Computed values

compound	case	functional	shortest Ru-Si distance from the solute [Å]	shortest Ru-Co distance from the solute [Å]	net atomic charge of the Ru solute (Bader) [e]	Ru solute Voronoi volume [Å3]
Ru substituting on the Co sublattice at the symmetric Σ9 (221)[1-10] tilt grain boundary in C1 (fluorite) CoSi2	most stable site, one solute atom per 1.27 nm²	r²SCAN	2.35	2.71	-1.20	13.1